Calculated properties

formula & space group & case & functional & energy relative to the Cmc21 order with 44% unlike pairs [meV/atom] \\
\hline
VSi$_{2}$C$_{3}$ & Cmc2$_{1}$ & ordered, space group Cmc21, 33% unlike pairs & SevenNet-l3i5 (machine-learned potential) & -51.06 \\